DFT results

| formula | case | theory | remark | O 1s binding energy shift in the initial-state approximation, relative to the O mean in the pristine film [eV] | initial-state oxygen 1s core-electron binding energy minus that of the same atom without the defect [eV] |
|---|---|---|---|---|---|
| a-In–Ga–Zn–O with cation ratio In:Ga:Zn = 3:1:1 | O atom (bonded to 2 In and 1 Zn; 2.61 Å from the defect) at an O vacancy holding two H (charge 0; as two H on metals; the missing O was bonded to 2 In and 1 Ga; nearest metals In at 1.8 Å, Ga at 2.0 Å, In at 2.9 Å, Zn at 3.1 Å and In at 3.3 Å) | DFT-r2SCAN | not checked against measurements; a learned potential made the glass; includes a lasting rearrangement of the glass; with the core hole its sign may differ | -0.37 | -0.03 |
| a-In–Ga–Zn–O with cation ratio In:Ga:Zn = 3:2:1 | O atom (bonded to 2 In and 1 Ga; 3.71 Å from the defect) at an O vacancy holding one H (charge +1; as H on metal; the missing O was bonded to 2 In, 1 Ga and 1 Zn; nearest metals Ga at 1.8 Å, Zn at 2.1 Å, In at 2.2 Å, In at 2.5 Å and In at 3.4 Å) | DFT-r2SCAN | not checked against measurements; a learned potential made the glass; without the cell's charged background, about 0.2 eV higher per unit of positive charge; with the core hole its sign may differ | -0.03 | 0.00 |